Relaxed structures from a DFT study of Zr substituting for Ni at the Σ5 (210)[001] symmetric tilt grain boundary in CsCl-type NiAl; one Zr atom per 0.37 nm² of boundary, pulled along its normal at 0 K with the lateral lattice held, 88-site bicrystal 5.7 Å across at its narrowest with boundaries 14 Å apart

They can include metastable forms, forms that only their symmetry keeps from distorting, and reference structures, such as a clean host or a free molecule. Many lattices were held, and may come from another functional. Learned potentials proposed many of the starting structures, and made any amorphous part.

A periodic cell (44 Al, 42 Ni and 2 Zr atoms), relaxed in r2SCAN with the lattice held, which leaves a compressive stress of 7.3 GPa along z:
88
Lattice="5.7241 0 0 2.862 6.3997 0 0 0 28.8312" pbc="T T T"
Al 6.443 4.396 0.779
Al 3.58 4.068 0.95
Ni 5.027 6.082 1.726
Ni 7.857 6.082 1.732
Al 3.58 1.617 1.918
Al 6.441 1.706 2.083
Ni 2.119 3.558 2.754
Ni 5.038 3.561 2.757
Al 3.581 5.444 3.472
Al 6.441 5.42 3.518
Ni 2.177 1.002 3.983
Ni 4.981 1 3.985
Al 3.579 2.87 4.612
Al 6.44 2.855 4.642
Ni 2.159 4.74 5.311
Ni 4.998 4.746 5.316
Al 0.716 0.295 5.879
Al 3.579 0.284 5.9
Ni 2.154 2.193 6.491
Ni 5.004 2.18 6.485
Al 3.583 4.091 7.173
Al 6.437 4.091 7.167
Ni 5.006 6.017 7.762
Ni 7.876 6.002 7.769
Al 0.705 1.539 8.367
Al 3.591 1.538 8.374
Ni 5.011 3.436 9.048
Ni 2.146 3.458 9.046
Al 3.584 5.342 9.657
Al 6.436 5.343 9.653
Ni 2.147 0.915 10.18
Ni 5.011 0.89 10.26
Al 3.567 2.793 10.926
Al 6.453 2.794 10.927
Ni 5.01 4.626 11.624
Ni 2.147 4.7 11.615
Al 0.813 0.222 12.006
Al 3.482 0.221 12.005
Ni 2.149 2.082 12.81
Ni 5.009 2.132 12.799
Al 3.593 3.968 13.549
Al 6.425 3.967 13.551
Ni 5.009 5.988 14.047
Zr 7.87 6.341 14.174
Al 2.139 2.005 15.194
Al 5.002 2.333 15.366
Ni 0.724 0.319 16.147
Ni 3.554 0.318 16.142
Al 5.001 4.784 16.334
Al 2.141 4.695 16.499
Ni 3.543 2.84 17.173
Ni 6.462 2.843 17.169
Al 2.141 0.981 17.933
Al 5.001 0.957 17.888
Ni 3.6 5.401 18.401
Ni 6.405 5.399 18.398
Al 5.002 3.531 19.028
Al 2.141 3.545 19.058
Ni 3.583 1.655 19.731
Ni 6.422 1.661 19.727
Al 5.002 6.117 20.316
Al 7.865 6.106 20.295
Ni 3.578 4.221 20.901
Ni 6.427 4.208 20.908
Al 2.145 2.31 21.583
Al 4.998 2.31 21.589
Ni 0.706 0.399 22.185
Ni 3.575 0.384 22.178
Al 4.99 4.863 22.79
Al 7.877 4.861 22.783
Ni 6.436 2.943 23.462
Ni 3.57 2.964 23.465
Al 2.146 1.057 24.069
Al 4.998 1.058 24.074
Ni 6.435 5.485 24.596
Ni 3.571 5.51 24.676
Al 2.129 3.606 25.343
Al 5.015 3.607 25.342
Ni 6.435 1.7 26.031
Ni 3.571 1.775 26.04
Al 5.1 6.179 26.421
Al 7.769 6.179 26.422
Ni 3.573 4.268 27.216
Ni 6.433 4.318 27.227
Al 2.156 2.434 27.967
Al 4.989 2.432 27.966
Ni 3.573 0.413 28.463
Zr 0.712 0.059 28.59

A periodic cell (44 Al, 42 Ni and 2 Zr atoms), relaxed in r2SCAN with the lattice held, which leaves a compressive stress of 0.4 GPa along z:
88
Lattice="5.7241 0 0 2.862 6.3997 0 0 0 29.6961" pbc="T T T"
Al 6.448 4.251 0.811
Al 3.585 3.949 0.988
Ni 5.022 5.938 1.795
Ni 7.87 5.935 1.808
Al 3.586 1.478 2.009
Al 0.724 1.543 2.249
Ni 2.139 3.423 2.856
Ni 5.031 3.422 2.854
Al 3.589 5.319 3.602
Al 6.442 5.29 3.636
Ni 2.189 0.873 4.129
Ni 4.982 0.867 4.138
Al 6.445 2.741 4.799
Al 3.587 2.755 4.773
Ni 2.162 4.63 5.475
Ni 5.007 4.634 5.491
Al 0.725 0.188 6.063
Al 3.583 0.176 6.084
Ni 2.158 2.095 6.692
Ni 5.011 2.081 6.699
Al 3.584 4.002 7.386
Al 6.448 4.001 7.382
Ni 5.013 5.929 7.991
Ni 7.88 5.929 7.987
Al 0.72 1.457 8.618
Al 3.588 1.457 8.622
Ni 2.153 3.383 9.309
Ni 5.017 3.358 9.296
Al 3.581 5.286 9.921
Al 6.451 5.287 9.918
Ni 2.155 0.824 10.49
Ni 5.017 0.843 10.546
Al 3.566 2.739 11.234
Al 6.467 2.739 11.234
Ni 5.017 4.605 11.863
Ni 2.154 4.671 11.909
Al 0.803 0.19 12.37
Al 3.507 0.189 12.372
Ni 2.154 2.077 13.211
Ni 5.017 2.136 13.158
Al 3.613 4.014 13.845
Al 6.419 4.015 13.847
Ni 5.015 6.042 14.496
Zr 7.882 6.388 14.634
Al 2.136 2.141 15.659
Al 4.999 2.444 15.837
Ni 3.563 0.455 16.644
Ni 0.713 0.457 16.657
Al 4.998 4.915 16.858
Al 7.86 4.85 17.097
Ni 3.554 2.97 17.704
Ni 6.445 2.969 17.704
Al 2.142 1.102 18.484
Al 4.995 1.074 18.451
Ni 3.602 5.525 18.986
Ni 6.395 5.519 18.977
Al 4.998 3.637 19.622
Al 2.138 3.652 19.647
Ni 3.577 1.759 20.34
Ni 6.422 1.761 20.324
Al 5.001 6.216 20.933
Al 7.859 6.205 20.912
Ni 3.572 4.311 21.547
Ni 6.426 4.298 21.541
Al 2.136 2.392 22.23
Al 5 2.391 22.235
Ni 0.703 0.465 22.835
Ni 3.571 0.463 22.839
Al 4.996 4.936 23.47
Al 7.864 4.936 23.466
Ni 3.566 3.034 24.144
Ni 6.431 3.009 24.157
Al 2.132 1.106 24.767
Al 5.002 1.106 24.77
Ni 6.428 5.569 25.338
Ni 3.567 5.55 25.394
Al 2.117 3.654 26.082
Al 5.017 3.654 26.082
Ni 3.566 1.788 26.712
Ni 6.429 1.722 26.757
Al 5.076 6.203 27.22
Al 7.78 6.203 27.217
Ni 3.566 4.257 28.007
Ni 6.43 4.315 28.059
Al 2.165 2.378 28.696
Al 4.97 2.379 28.693
Ni 3.569 0.351 29.343
Zr 0.701 0.004 29.482

A periodic cell (44 Al, 42 Ni and 2 Zr atoms), relaxed in r2SCAN with the lattice held, which leaves a tensile stress of 4.6 GPa along z:
88
Lattice="5.7241 0 0 2.862 6.3997 0 0 0 30.561" pbc="T T T"
Al 6.448 4.091 0.833
Al 3.585 3.793 1.033
Ni 5.005 5.762 1.864
Ni 7.89 5.756 1.875
Al 3.589 1.302 2.131
Al 0.73 1.351 2.406
Ni 5.028 3.252 2.944
Ni 2.153 3.257 2.959
Al 6.445 5.139 3.748
Al 3.595 5.162 3.735
Ni 2.196 0.718 4.281
Ni 4.986 0.713 4.283
Al 3.595 2.622 4.938
Al 6.448 2.609 4.958
Ni 2.164 4.511 5.643
Ni 5.017 4.516 5.667
Al 0.73 0.078 6.249
Al 3.59 0.069 6.269
Ni 2.161 1.998 6.904
Ni 5.022 1.992 6.928
Al 3.589 3.918 7.598
Al 6.456 3.917 7.596
Ni 5.021 5.859 8.225
Ni 7.888 5.858 8.207
Al 0.73 1.384 8.871
Al 3.593 1.384 8.871
Ni 2.16 3.313 9.563
Ni 5.024 3.296 9.553
Al 3.578 5.238 10.177
Al 6.469 5.238 10.175
Ni 2.163 0.751 10.789
Ni 5.022 0.795 10.841
Al 3.564 2.698 11.538
Al 6.482 2.698 11.538
Ni 5.025 4.585 12.07
Ni 2.161 4.662 12.199
Al 0.809 0.179 12.736
Al 3.513 0.178 12.741
Ni 5.022 2.159 13.497
Ni 2.159 2.114 13.606
Al 3.638 4.085 14.144
Al 6.406 4.086 14.147
Ni 5.017 6.133 14.977
Zr 5.027 0.073 15.086
Al 2.136 2.305 16.114
Al 4.999 2.602 16.314
Ni 3.579 0.634 17.144
Ni 0.696 0.639 17.155
Al 4.995 5.094 17.412
Al 7.854 5.045 17.686
Ni 3.557 3.143 18.224
Ni 6.432 3.139 18.239
Al 4.99 1.233 19.015
Al 2.14 1.256 19.029
Ni 3.599 5.683 19.563
Ni 6.389 5.677 19.562
Al 2.137 3.786 20.238
Al 4.989 3.773 20.218
Ni 3.568 1.879 20.948
Ni 6.42 1.884 20.923
Al 4.995 6.326 21.549
Al 7.854 6.318 21.53
Ni 3.563 4.404 22.208
Ni 6.424 4.397 22.184
Al 2.129 2.479 22.877
Al 4.995 2.478 22.879
Ni 0.697 0.538 23.487
Ni 3.564 0.537 23.505
Al 4.992 5.012 24.152
Al 7.855 5.012 24.151
Ni 3.561 3.101 24.834
Ni 6.425 3.084 24.843
Al 2.116 1.158 25.455
Al 5.008 1.158 25.457
Ni 3.563 5.601 26.121
Ni 6.422 5.645 26.069
Al 2.103 3.698 26.818
Al 5.021 3.698 26.819
Ni 3.561 1.812 27.351
Ni 6.425 1.735 27.48
Al 5.073 6.219 28.021
Al 7.776 6.217 28.017
Ni 3.563 4.238 28.777
Ni 6.426 4.283 28.887
Al 2.18 2.31 29.428
Al 4.948 2.311 29.424
Ni 3.569 0.264 30.257
Zr 3.559 6.323 30.366

A periodic cell (44 Al, 42 Ni and 2 Zr atoms), relaxed in r2SCAN with the lattice held, which leaves a tensile stress of 9.2 GPa along z:
88
Lattice="5.7241 0 0 2.862 6.3997 0 0 0 31.426" pbc="T T T"
Al 6.446 4.081 0.788
Al 3.585 3.679 1.135
Ni 7.908 5.647 1.947
Ni 4.989 5.654 1.94
Al 3.59 1.183 2.27
Al 0.733 1.227 2.527
Ni 2.153 3.146 3.084
Ni 5.033 3.141 3.058
Al 6.445 5.046 3.864
Al 3.596 5.061 3.867
Ni 2.192 0.618 4.436
Ni 4.99 0.612 4.427
Al 3.598 2.538 5.101
Al 6.447 2.526 5.118
Ni 2.161 4.442 5.813
Ni 5.022 4.445 5.84
Al 0.73 0.013 6.438
Al 3.591 0.009 6.455
Ni 2.158 1.946 7.111
Ni 5.025 1.946 7.14
Al 3.59 3.878 7.812
Al 6.455 3.877 7.813
Ni 7.886 5.826 8.432
Ni 5.021 5.83 8.461
Al 0.728 1.358 9.119
Al 3.593 1.358 9.117
Ni 2.16 3.288 9.815
Ni 5.023 3.283 9.818
Al 3.573 5.229 10.443
Al 6.473 5.229 10.441
Ni 2.163 0.738 11.085
Ni 5.021 0.788 11.125
Al 3.56 2.703 11.834
Al 6.484 2.703 11.834
Ni 5.024 4.606 12.352
Ni 2.161 4.676 12.503
Al 0.802 0.199 13.085
Al 3.52 0.198 13.093
Ni 5.022 2.189 13.799
Ni 2.159 2.152 13.962
Al 3.638 4.129 14.486
Al 6.406 4.13 14.489
Ni 5.018 6.166 15.413
Zr 5.03 0.177 15.515
Al 2.142 2.316 16.502
Al 5.003 2.718 16.848
Ni 0.681 0.749 17.66
Ni 3.599 0.742 17.653
Al 4.998 5.213 17.983
Al 7.855 5.17 18.24
Ni 3.555 3.255 18.77
Ni 6.435 3.25 18.797
Al 4.992 1.335 19.58
Al 2.143 1.351 19.577
Ni 3.598 5.784 20.14
Ni 6.396 5.778 20.149
Al 2.141 3.87 20.831
Al 4.99 3.858 20.814
Ni 6.427 1.954 21.525
Ni 3.566 1.952 21.553
Al 4.997 6.387 22.168
Al 7.858 6.383 22.151
Ni 6.43 4.451 22.824
Ni 3.563 4.451 22.853
Al 2.132 2.519 23.526
Al 4.998 2.519 23.525
Ni 0.701 0.57 24.145
Ni 3.567 0.567 24.173
Al 4.995 5.038 24.829
Al 7.859 5.039 24.832
Ni 3.565 3.114 25.53
Ni 6.428 3.108 25.528
Al 2.115 1.168 26.153
Al 5.015 1.168 26.155
Ni 3.567 5.609 26.837
Ni 6.424 5.659 26.797
Al 2.103 3.694 27.546
Al 5.027 3.694 27.546
Ni 3.563 1.791 28.064
Ni 6.427 1.721 28.215
Al 5.067 6.199 28.805
Al 7.786 6.198 28.798
Ni 3.566 4.208 29.51
Ni 6.428 4.246 29.674
Al 2.181 2.267 30.201
Al 4.949 2.267 30.198
Ni 3.57 0.231 31.126
Zr 3.558 6.22 31.227

A periodic cell (44 Al, 42 Ni and 2 Zr atoms), relaxed in r2SCAN with the lattice held, which leaves a tensile stress of 8.8 GPa along z:
88
Lattice="5.7241 0 0 2.862 6.3997 0 0 0 32.2909" pbc="T T T"
Al 6.438 5.238 0.27
Al 3.584 2.932 1.217
Ni 2.252 4.887 2.116
Ni 4.905 4.889 2.114
Al 3.578 0.41 2.569
Al 0.718 0.447 2.841
Ni 2.217 2.331 3.407
Ni 4.941 2.33 3.409
Al 6.439 4.234 3.982
Al 3.581 4.28 4.102
Ni 5.054 6.211 4.71
Ni 7.825 6.208 4.695
Al 3.579 1.748 5.403
Al 6.44 1.74 5.371
Ni 2.132 3.684 6.034
Ni 5.025 3.678 6.044
Al 3.576 5.622 6.698
Al 6.443 5.62 6.717
Ni 2.141 1.15 7.391
Ni 5.016 1.15 7.394
Al 3.579 3.092 8.027
Al 6.44 3.092 8.034
Ni 5.006 5.025 8.692
Ni 7.874 5.032 8.701
Al 0.716 0.553 9.386
Al 3.579 0.554 9.382
Ni 2.147 2.499 9.995
Ni 5.01 2.513 10.024
Al 3.57 4.438 10.697
Al 6.448 4.437 10.697
Ni 5.011 6.343 11.415
Ni 7.869 6.358 11.405
Al 3.547 1.907 11.981
Al 6.47 1.906 11.981
Ni 2.146 3.816 12.702
Ni 5.009 3.832 12.662
Al 3.584 5.757 13.426
Al 6.435 5.757 13.433
Ni 5.008 1.356 13.818
Ni 2.146 1.325 14.04
Al 3.616 3.221 14.732
Al 6.4 3.22 14.732
Ni 5.004 5.177 15.419
Zr 5.021 0.205 16.073
Al 2.157 1.162 16.416
Al 5.009 3.466 17.364
Ni 3.689 1.51 18.262
Ni 6.342 1.511 18.262
Al 5.016 5.988 18.715
Al 7.875 5.951 18.988
Ni 3.652 4.068 19.556
Ni 6.376 4.067 19.554
Al 2.155 2.164 20.129
Al 5.012 2.118 20.25
Ni 0.768 0.189 20.842
Ni 3.539 0.187 20.857
Al 5.014 4.65 21.55
Al 2.154 4.657 21.518
Ni 3.568 2.72 22.191
Ni 6.462 2.714 22.181
Al 5.017 0.775 22.845
Al 2.151 0.777 22.864
Ni 3.577 5.247 23.541
Ni 6.452 5.248 23.538
Al 2.153 3.306 24.181
Al 5.015 3.306 24.174
Ni 0.719 1.366 24.848
Ni 3.587 1.373 24.839
Al 5.014 5.844 25.529
Al 7.877 5.845 25.533
Ni 6.446 3.899 26.142
Ni 3.584 3.885 26.171
Al 2.145 1.961 26.844
Al 5.023 1.961 26.843
Ni 0.725 0.041 27.552
Ni 3.582 0.056 27.561
Al 2.124 4.493 28.127
Al 5.046 4.492 28.127
Ni 3.585 2.567 28.809
Ni 6.447 2.583 28.848
Al 2.158 0.643 29.578
Al 5.01 0.642 29.572
Ni 3.585 5.043 29.964
Ni 6.447 5.075 30.185
Al 2.194 3.179 30.877
Al 4.977 3.179 30.878
Ni 3.588 1.224 31.565
Zr 3.575 6.195 32.219

A periodic cell (44 Al, 42 Ni and 2 Zr atoms), relaxed in r2SCAN with the lattice held, which leaves a tensile stress of 12.5 GPa along z:
88
Lattice="5.7241 0 0 2.862 6.3997 0 0 0 33.1558" pbc="T T T"
Al 6.452 5.222 0.302
Al 3.583 2.818 1.258
Ni 2.253 4.798 2.189
Ni 4.915 4.793 2.18
Al 3.581 0.301 2.75
Al 0.724 0.349 2.936
Ni 2.222 2.24 3.537
Ni 4.946 2.239 3.54
Al 6.443 4.157 4.112
Al 3.587 4.205 4.225
Ni 5.05 6.136 4.867
Ni 7.841 6.134 4.852
Al 6.445 1.681 5.533
Al 3.583 1.689 5.573
Ni 2.136 3.637 6.204
Ni 5.03 3.633 6.219
Al 3.58 5.584 6.89
Al 6.447 5.587 6.909
Ni 2.144 1.128 7.61
Ni 5.021 1.128 7.605
Al 3.58 3.074 8.243
Al 6.445 3.076 8.252
Ni 5.009 5.015 8.916
Ni 7.877 5.024 8.931
Al 0.718 0.554 9.636
Al 3.583 0.554 9.63
Ni 2.15 2.503 10.261
Ni 5.012 2.518 10.273
Al 3.573 4.456 10.962
Al 6.449 4.455 10.963
Ni 5.012 6.372 11.694
Ni 7.871 6.389 11.703
Al 3.549 1.944 12.287
Al 6.472 1.943 12.287
Ni 2.148 3.868 12.997
Ni 5.009 3.893 12.969
Al 3.583 5.822 13.758
Al 6.436 5.821 13.76
Ni 5.009 1.422 14.151
Ni 2.146 1.388 14.451
Al 3.619 3.287 15.071
Al 6.399 3.289 15.066
Ni 5.007 5.24 15.754
Zr 5.008 0.339 16.468
Al 2.147 1.177 16.881
Al 5.005 3.582 17.835
Ni 3.677 1.606 18.76
Ni 6.339 1.602 18.765
Al 5.009 6.098 19.329
Al 7.867 6.05 19.514
Ni 3.645 4.16 20.118
Ni 6.369 4.159 20.115
Al 2.148 2.243 20.69
Al 5.004 2.194 20.803
Ni 0.75 0.265 21.43
Ni 3.541 0.263 21.443
Al 2.146 4.719 22.112
Al 5.007 4.71 22.152
Ni 3.561 2.766 22.798
Ni 6.455 2.762 22.782
Al 2.143 0.813 23.487
Al 5.01 0.815 23.469
Ni 3.569 5.271 24.184
Ni 6.446 5.272 24.188
Al 2.145 3.324 24.83
Al 5.01 3.325 24.822
Ni 0.714 1.375 25.511
Ni 3.58 1.384 25.494
Al 5.007 5.845 26.209
Al 7.873 5.846 26.214
Ni 6.44 3.897 26.84
Ni 3.578 3.881 26.853
Al 2.141 1.943 27.542
Al 5.016 1.944 27.54
Ni 0.718 0.011 28.28
Ni 3.579 0.028 28.272
Al 2.118 4.456 28.866
Al 5.041 4.456 28.865
Ni 3.581 2.506 29.547
Ni 6.441 2.531 29.575
Al 2.153 0.579 30.336
Al 5.008 0.578 30.338
Ni 3.581 4.978 30.729
Ni 6.443 5.011 31.03
Al 2.191 3.11 31.643
Al 4.97 3.113 31.65
Ni 3.578 1.159 32.332
Zr 3.596 6.061 33.046

A periodic cell (44 Al, 42 Ni and 2 Zr atoms), relaxed in r2SCAN with the lattice held, which leaves a tensile stress of 9.8 GPa along z:
88
Lattice="5.7241 0 0 2.862 6.3997 0 0 0 35.7506" pbc="T T T"
Al 6.451 6.127 0.886
Al 3.572 4.767 2.278
Ni 2.255 0.085 3.007
Ni 4.893 0.086 3.013
Al 6.436 1.977 3.612
Al 3.572 2.062 3.551
Ni 2.156 3.924 4.292
Ni 4.989 3.921 4.29
Al 3.575 5.89 4.919
Al 6.433 5.857 4.949
Ni 2.154 1.429 5.626
Ni 4.991 1.427 5.623
Al 3.573 3.366 6.266
Al 6.433 3.358 6.267
Ni 4.998 5.295 6.943
Ni 7.87 5.296 6.927
Al 0.71 0.828 7.606
Al 3.571 0.825 7.615
Ni 2.139 2.764 8.262
Ni 5.004 2.759 8.267
Al 3.57 4.697 8.94
Al 6.435 4.7 8.937
Ni 2.139 0.235 9.611
Ni 5.004 0.24 9.603
Al 3.572 2.173 10.271
Al 6.433 2.174 10.274
Ni 2.14 4.105 10.93
Ni 5.003 4.106 10.943
Al 3.568 6.05 11.602
Al 6.437 6.05 11.601
Ni 2.141 1.58 12.275
Ni 5.002 1.591 12.29
Al 3.563 3.533 12.955
Al 6.442 3.533 12.957
Ni 5.002 5.478 13.594
Ni 7.865 5.48 13.582
Al 0.732 1.022 14.304
Al 3.549 1.019 14.306
Ni 5 2.948 14.93
Ni 2.144 2.99 14.91
Al 6.434 4.887 15.647
Al 3.57 4.887 15.652
Ni 2.136 0.358 16.304
Zr 5.005 0.969 16.856
Al 2.142 0.281 18.76
Al 5.021 1.64 20.154
Ni 3.701 6.321 20.887
Ni 6.339 6.323 20.882
Al 5.022 4.345 21.426
Al 2.157 4.43 21.486
Ni 3.604 2.486 22.165
Ni 6.438 2.483 22.167
Al 5.019 0.517 22.794
Al 2.161 0.55 22.824
Ni 3.603 4.979 23.498
Ni 6.44 4.978 23.502
Al 2.16 3.049 24.143
Al 5.02 3.04 24.141
Ni 0.723 1.11 24.803
Ni 3.596 1.112 24.819
Al 5.022 5.581 25.491
Al 7.883 5.578 25.482
Ni 3.589 3.648 26.142
Ni 6.454 3.642 26.137
Al 2.158 1.707 26.812
Al 5.023 1.709 26.816
Ni 3.589 6.166 27.479
Ni 6.454 6.171 27.487
Al 2.16 4.232 28.15
Al 5.021 4.233 28.147
Ni 3.59 2.301 28.819
Ni 6.454 2.302 28.807
Al 2.156 0.357 29.477
Al 5.025 0.357 29.478
Ni 3.591 4.817 30.166
Ni 6.452 4.827 30.152
Al 2.151 2.874 30.834
Al 5.03 2.874 30.831
Ni 0.728 0.929 31.458
Ni 3.591 0.93 31.47
Al 5.044 5.389 32.183
Al 7.861 5.386 32.181
Ni 6.449 3.417 32.786
Ni 3.592 3.46 32.806
Al 2.158 1.522 33.523
Al 5.022 1.521 33.528
Ni 6.456 6.051 34.181
Zr 3.587 5.441 34.732

A periodic cell (44 Al, 42 Ni and 2 Zr atoms), relaxed in r2SCAN with the lattice held, which leaves a tensile stress of 10.1 GPa along z:
88
Lattice="5.7241 0 0 2.862 6.3997 0 0 0 36.6156" pbc="T T T"
Al 6.459 6.116 0.935
Al 3.577 4.608 2.636
Ni 5.133 6.348 3.158
Ni 7.747 6.349 3.158
Al 6.441 1.835 3.832
Al 3.578 1.923 3.794
Ni 2.15 3.786 4.539
Ni 5.007 3.785 4.535
Al 6.439 5.74 5.147
Al 3.58 5.777 5.152
Ni 4.997 1.306 5.85
Ni 2.159 1.307 5.852
Al 3.58 3.249 6.511
Al 6.438 3.237 6.519
Ni 7.87 5.187 7.15
Ni 5.009 5.187 7.167
Al 0.716 0.719 7.842
Al 3.577 0.719 7.851
Ni 2.145 2.66 8.516
Ni 5.008 2.655 8.525
Al 3.575 4.596 9.173
Al 6.441 4.598 9.173
Ni 5.01 0.137 9.846
Ni 2.144 0.131 9.854
Al 3.576 2.067 10.519
Al 6.44 2.069 10.522
Ni 2.144 4.001 11.17
Ni 5.008 4.001 11.176
Al 3.57 5.947 11.847
Al 6.444 5.947 11.844
Ni 2.145 1.476 12.527
Ni 5.007 1.491 12.535
Al 3.566 3.435 13.202
Al 6.448 3.435 13.206
Ni 5.007 5.373 13.823
Ni 7.869 5.389 13.842
Al 0.748 0.922 14.559
Al 3.541 0.92 14.559
Ni 2.149 2.902 15.163
Ni 5.004 2.85 15.186
Al 3.582 4.807 15.901
Al 6.432 4.805 15.896
Ni 2.143 0.278 16.656
Zr 5.007 0.863 17.057
Al 2.134 0.29 19.237
Al 5.015 1.791 20.921
Ni 0.845 0.051 21.453
Ni 3.459 0.053 21.453
Al 5.014 4.478 22.086
Al 2.151 4.565 22.125
Ni 3.586 2.616 22.826
Ni 6.441 2.614 22.83
Al 5.012 0.625 23.443
Al 2.153 0.661 23.44
Ni 3.596 5.096 24.143
Ni 6.433 5.094 24.145
Al 2.154 3.164 24.809
Al 5.013 3.153 24.803
Ni 0.721 1.215 25.441
Ni 3.584 1.215 25.458
Al 5.015 5.684 26.143
Al 7.877 5.683 26.134
Ni 3.583 3.748 26.816
Ni 6.447 3.744 26.807
Al 2.151 1.805 27.463
Al 5.018 1.807 27.464
Ni 3.583 6.267 28.137
Ni 6.448 6.273 28.146
Al 2.152 4.335 28.813
Al 5.016 4.336 28.811
Ni 3.584 2.403 29.465
Ni 6.448 2.402 29.46
Al 2.148 0.457 30.135
Al 5.022 0.457 30.137
Ni 3.585 4.914 30.827
Ni 6.447 4.929 30.819
Al 2.144 2.97 31.495
Al 5.027 2.97 31.491
Ni 0.723 1.015 32.133
Ni 3.585 1.033 32.112
Al 7.843 5.484 32.85
Al 5.052 5.486 32.85
Ni 6.443 3.504 33.449
Ni 3.588 3.556 33.476
Al 2.161 1.602 34.186
Al 5.01 1.6 34.19
Ni 6.449 6.131 34.954
Zr 3.586 5.547 35.344

A periodic cell (44 Al, 42 Ni and 2 Zr atoms), relaxed in r2SCAN with the lattice held, which leaves a tensile stress of 14.0 GPa along z:
88
Lattice="5.7241 0 0 2.862 6.3997 0 0 0 33.5883" pbc="T T T"
Al 6.448 5.222 0.33
Al 3.583 2.79 1.296
Ni 2.248 4.777 2.236
Ni 4.915 4.772 2.226
Al 3.579 0.273 2.844
Al 0.722 0.323 2.994
Ni 2.217 2.216 3.612
Ni 4.944 2.215 3.614
Al 6.44 4.138 4.186
Al 3.585 4.187 4.293
Ni 7.843 6.115 4.94
Ni 5.042 6.116 4.953
Al 6.443 1.668 5.621
Al 3.58 1.676 5.663
Ni 2.135 3.629 6.294
Ni 5.026 3.625 6.312
Al 3.578 5.579 6.994
Al 6.445 5.582 7.01
Ni 2.142 1.129 7.718
Ni 5.018 1.129 7.709
Al 3.578 3.078 8.355
Al 6.444 3.079 8.363
Ni 5.009 5.023 9.038
Ni 7.875 5.03 9.052
Al 0.715 0.566 9.759
Al 3.583 0.566 9.753
Ni 2.148 2.515 10.395
Ni 5.011 2.531 10.401
Al 3.572 4.474 11.097
Al 6.448 4.474 11.098
Ni 5.008 0.016 11.85
Ni 5.011 6.394 11.823
Al 3.546 1.971 12.44
Al 6.472 1.971 12.44
Ni 2.148 3.906 13.142
Ni 5.008 3.931 13.12
Al 3.584 5.863 13.922
Al 6.434 5.862 13.921
Ni 5.008 1.46 14.314
Ni 2.146 1.425 14.668
Al 3.619 3.328 15.234
Al 6.398 3.329 15.229
Ni 5.011 5.277 15.922
Zr 4.998 0.414 16.658
Al 2.141 1.175 17.124
Al 5.009 3.609 18.09
Ni 3.676 1.626 19.019
Ni 6.343 1.622 19.031
Al 5.013 6.126 19.637
Al 7.87 6.075 19.788
Ni 3.647 4.184 20.407
Ni 6.374 4.183 20.405
Al 2.151 2.261 20.979
Al 5.006 2.212 21.087
Ni 0.748 0.284 21.733
Ni 3.549 0.282 21.747
Al 2.149 4.73 22.415
Al 5.011 4.722 22.456
Ni 3.565 2.772 23.105
Ni 6.457 2.769 23.088
Al 2.147 0.816 23.804
Al 5.013 0.819 23.787
Ni 3.573 5.269 24.503
Ni 6.449 5.269 24.511
Al 5.013 3.32 25.149
Al 2.148 3.319 25.156
Ni 0.716 1.367 25.845
Ni 3.583 1.375 25.832
Al 5.009 5.83 26.547
Al 7.877 5.831 26.552
Ni 3.581 3.866 27.195
Ni 6.444 3.882 27.189
Al 2.144 1.922 27.891
Al 5.019 1.922 27.891
Ni 3.581 0.002 28.617
Ni 3.584 6.381 28.643
Al 2.119 4.426 29.234
Al 5.046 4.425 29.233
Ni 3.584 2.465 29.914
Ni 6.444 2.491 29.936
Al 2.158 0.534 30.715
Al 5.008 0.534 30.715
Ni 3.584 4.936 31.107
Ni 6.447 4.972 31.463
Al 2.194 3.067 32.022
Al 4.973 3.069 32.028
Ni 3.584 1.12 32.715
Zr 3.59 5.981 33.452
